{"compound": "Ba2SrIn2O6", "space_group": "I4/mmm", "method": "HSE06 with spin-orbit coupling", "HSE06 direct–fundamental gap difference including SOC [eV]": 0.79, "HSE06 band gap reduction due to spin-orbit coupling [eV]": 0.00}
{"compound": "CuGa3As2Te2", "space_group": "P-4m2", "method": "HSE06 with spin-orbit coupling", "HSE06 direct–fundamental gap difference including SOC [eV]": 0.00, "HSE06 band gap reduction due to spin-orbit coupling [eV]": 0.18}
{"compound": "Rb2SiS3", "space_group": "No. 12", "method": "HSE06 with spin-orbit coupling", "HSE06 direct–fundamental gap difference including SOC [eV]": 0.08, "HSE06 band gap reduction due to spin-orbit coupling [eV]": 0.00}
{"compound": "CeTi2O6", "space_group": "No. 12", "method": "HSE06 with spin-orbit coupling", "HSE06 direct–fundamental gap difference including SOC [eV]": 0.10, "HSE06 band gap reduction due to spin-orbit coupling [eV]": 0.12}